Simulation summary

LuYO3 [P63cm], (10-10) surface by DFT-r2SCAN => surface energy 1.30 J/m²
B1 YN, (100)-oriented surface by DFT-r2SCAN => surface energy 1.13 J/m²